Computed values

With DFT-r2SCAN, we obtain for an O atom (bonded to 2 In, 1 Ga and 1 Zn at 1.91 to 2.20 Å) in a-InGaZnO4 obtained at a quenching rate of 3 K ps⁻¹ (no defects, quench #1) (remark: such values missed their lab check; a learned potential made the glass) a ¹⁷O C_Q of 3.78 MHz and an electric-field-gradient (EFG) asymmetry η of 0.32.
With DFT-r2SCAN, we obtain for an O atom (bonded to 3 Ga at 1.86 to 1.93 Å) (the highest in coupling of 3 such) in amorphous oxide of Ga and Zn in the atomic ratio 5:1 (no defects, quench #1) (remark: such values missed their lab check; a learned potential made the glass) a ¹⁷O C_Q of 6.63 MHz and an electric-field-gradient (EFG) asymmetry η of 0.29.